Calculated properties

At the EAM (force field) level, Zr5Ni2Pt in P-4m2 (remark: doubtful: the cell and its end members may not have kept one structure) shows an energy of mixing from Zr5Pt3 and Zr5Ni3 in the P-4m2 structure of -6.623 meV/atom.